Task: estimate the transition-state theory on optB88-vdW//r²SCAN+rVV10 result for the reaction Ru(cymene)(chd) → Ru(cymene)* + chd (Ru(cymene)(chd) = (1,3-cyclohexadiene)(p-cymene)ruthenium) on hydroxylated m-ZrO₂(1̄11), bridging OH coverage 4.5 nm⁻² (A = 1.33 nm², P = 10 Pa) (remark: not checked against measurements; other bonds change too).
Answer: E_a for desorption of the gaseous product (Arrhenius, 250 °C) 0.65 eV and 250 °C desorption rate constant of the gaseous product, as log10(k/s⁻¹) 10.0

Q: What does optB88-vdW//r²SCAN+rVV10 give for the reaction [C4H7O]* + MoF6 → F* + [C4H7O]MoF5* at a full inhibitor layer of butanal (bound by butanal → C4H7O* + ½ H2; 5.9 per nm²), less one molecule per cell, on bare Mo(110) (1.54 nm² cell) (remark: not checked against measurements)?
A: The reaction energy with the products still adsorbed, referenced to the separated reactants is -1.36 eV.

Task: estimate the r²SCAN+rVV10 result for the reaction Ru(acac)2(CO)2 → RuC12H14O6* (in which its C bonds to the surface's O; Ru(acac)2(CO)2 = bis(acetylacetonato)dicarbonylruthenium) on amorphous TiO₂ with 4.1 OH/nm² (surface cell area 1.46 nm²) (remark: this method missed its lab check on barriers; a lower, reacted state exists; one patch of a glass that a learned potential made).
Answer: barrier height measured from the adsorbed state 1.13 eV

Q: What does transition-state theory on r²SCAN+rVV10 give for the reaction O-[C10H23Si]* + Ru(EtCp)2 → O-Ru(EtCp)* + [C10H23Si]EtCp (Ru(EtCp)2 = bis(ethylcyclopentadienyl)ruthenium) at a full inhibitor layer of (dimethylamino)dimethyl(octyl)silane (bound by SiMe2(nOct)(NMe2) + H* → SiC10H23* + C2H7N; 2.8 per nm²) on amorphous SiO₂ with 4.1 OH/nm² (A = 1.45 nm², P = 10 Pa) (remark: not checked against measurements; a structure isn't fully relaxed; from a constrained structure, not a true saddle; one patch of a glass that a learned potential made; the final products' energy is unknown; the slab has a lower form; with estimated vibrations)?
A: The log10(net TOF / s⁻¹) at 150 °C, without competing reactions is -58.0, the log10(net TOF / s⁻¹) at 250 °C, without competing reactions is -47.6 and the log10(net TOF / s⁻¹) at 350 °C, without competing reactions is -40.4.